Computed values

Al2 As3 Ga4 P3 [No. 1], -2% uniaxial strain along [010] by HSEsol -> calculated smallest direct gap 2.149 eV
beta-WB, -0.75% uniaxial strain along [001] by MACE-MPA-0 (machine-learned potential) -> energy relative to the unstrained cell 0.863 meV/atom, uniaxial stress, positive in tension -3.549 GPa
Co3 Cu4 Ni1 [No. 5] by EAM (force field) -> lowest optical phonon at the zone centre (negative if imaginary) 122.1 cm⁻¹
Mo2 Re1 S8 Ti1 [No. 156] by r2SCAN -> calculated band gap 0.0 eV
Hf3 O8 Zr1 [No. 111] by PBE -> volume 11 Å³/atom
chalcopyrite MgSiN2, -3.6% biaxial strain in the (001) plane by CHGNet 0.3.0 (machine-learned potential) -> lowest optical phonon at the zone centre (negative if imaginary) 259.0 cm⁻¹
Ti5C2N3 [I4/mmm], +1.5% uniaxial strain along [001] by PBE -> volume 10 Å³/atom
CsPbBr2Cl [P4/mmm], -1% biaxial strain in the (110) plane by PBE -> volume 41 Å³/atom
Cd2 S1 Se1 [No. 115] by HSE06@PBE -> calculated smallest direct gap 1.633 eV
Ge1 Pd2 Si1 [No. 123] by PET-OMat-S (machine-learned potential) -> elastic constant C11 174.0 GPa, elastic constant C12 114.6 GPa, elastic constant C13 82.71 GPa, elastic constant C33 104.0 GPa, elastic constant C44 -3.03 GPa
Cu2BiSbS4 [P21/m], +2.4% uniaxial strain along [010], other dimensions held by PBE -> calculated band gap 0.5 eV
Dy1 Ge3 Ni1 [No. 65] by PBE -> lattice constant a 4.094 Å, lattice constant b 21.70 Å, lattice constant c 4.095 Å